Calculated properties

Q: What does r2SCAN give for a neutral N vacancy (site 2 of 2) in Hf4N3 (space group I4/mmm) (35-atom cell)?
A: The density of states N(E) averaged over approximately EF ± 0.4 eV is 0.459 states/eV per atom.

Task: estimate the r2SCAN result for a Si substitutional on P (Si_P) (next to 4 Ga) in ordered Ga0.75Al0.25P (space group P-4m2, no. 115) (substituted fraction x = 1/16) (remark: doubtful).
Answer: total magnetic moment per cell 0.265 μ_B and maximum site-projected spin moment 0.048 μ_B

Q: What does PET-MAD-S 1.6 (machine-learned potential) give for CsRbBa2I6 (space group Pmn2_1, no. 31)?
A: The bulk modulus is 12 GPa.

Task: estimate the r2SCAN result for a (100)-oriented surface of AlTaO4 (space group C2/m, no. 12) (slab thickness = 11.6 Å).
Answer: conduction band minimum below the vacuum level 3.5 eV

Q: What does LDA give for a sheet of MoReS4 (space group C2/m) (2 layers)?
A: The workfunction is 4.7 eV.

Q: What does PBEsol give for a Cl substitutional on O (Cl_O) (next to 1 Cd and 3 Ga) in Cd2InGa3O8 (space group R-3m, no. 166) (substituted fraction x = 1/16)?
A: The unit-cell edge length a is 6.253 angstrom, the lattice parameter c is 15.69 angstrom, the average bond length at the dopant site (4 nearest neighbors) is 2.533 angstrom and the change in average atomic volume is 4.885 %.

Task: estimate the PBE result for a (001)-oriented surface of trirutile-type MgTa2O6 (slab thickness = 18.4 Å).
Answer: conduction band minimum below the vacuum level 4.6 eV

Task: estimate the PBEsol result for Al2GaBNP3 (space group Amm2, no. 38) (remark: doubtful).
Answer: G_VRH 69.99 GPa, VRH Young's modulus 174.9 GPa, isotropic Poisson ratio (VRH) 0.249, Vickers hardness (empirical model) 10.57 GPa, isotropic aggregate VP 8.059 km s⁻¹ and polycrystalline transverse sound velocity 4.657 km s⁻¹

Task: estimate the r2SCAN result for a sheet of ZrSSe (space group Cm) (1 layer) (remark: doubtful).
Answer: conduction band minimum below the vacuum level 5.2 eV

Task: estimate the LDA result for an ultrathin sheet of CuI (space group P3m1, no. 156) (layer count 3).
Answer: conduction band minimum below the vacuum level 3.4 eV
In the lab, CuI (F-43m) shows an electron affinity of 3 eV.

Q: What does BLYP give for the (110) surface of Pb6S5Se (space group P2/m) (11.1 Å film)?
A: The theoretical energy gap is 0.9 eV.

Task: estimate the PBE+D3(BJ) result for an ultrathin sheet of HfVTe4 (space group P2/m, no. 10) (1L).
Answer: energy of cleavage 0.6 J/m^2